Simulation summary

crystal, space group, case, method, IP [eV]
copper(II) hexafluorozirconate (CuZrF₆), "C2/m, No. 12", "(001) surface, 4.1-Å-thick slab", r²SCAN+D3(BJ)-ATM, 9.69
MgCd₂Se₃(101̄0) surface, "P3̄m1, No. 164", 10.3-Å-thick slab, HSE06 hybrid DFT, 5.37
ordered Mg₀.₂Cd₀.₈S(112̄0) surface, "R3m, No. 160", 8.2-Å-thick slab, EV93, 5.78
SrIn₂I₄(100) surface, "C2/m, No. 12", 18.2-Å-thick slab, HSE12, 6.24